When CO₂ adsorbed on the clean Rh(111) surface (coverage 1.01 per nm², intact) is calculated with r2SCAN+rVV10, the closest bonding distance of adsorbate O to surface Rh is 2.08 Å, the closest bonding distance of adsorbate C to surface Rh is 2.04 Å and the maximum adsorption-induced C–O bond length change is 0.106 Å.